Calculated properties

According to LDA on r2SCAN+rVV10 geometries, a vacuum-separated Hf0.5Zr0.5O2 (-111) slab containing 6 cation layers and constructed from the monoclinic structure (space group P21/c) (Hf and Zr in alternate planes, with 2 H2O taken up on each face, doped with 1 Sr for Hf and 1 O vacancy per 44 Å² cell, dopants in the second cation layer at the face with the higher vacuum level before doping) (remark: the same calculation in r2SCAN+rVV10 missed its lab check) has a segregation energy from the film center, negative if favorable of -0.303 eV per Sr.
At the r2SCAN on r2SCAN+rVV10 geometries level, a vacuum-separated ZrO2 (111) slab containing 6 cation layers and constructed from the monoclinic structure (space group P21/c) (bare, defects per 49 Å²: 1 Sr on Zr and 1 V_O, dopant position: cation layer 2 (surface = 1)) (remark: the same calculation in r2SCAN+rVV10 missed its lab check; includes a lasting rearrangement of the host) shows a segregation energy from the film center, negative if favorable of -1.146 eV per Sr.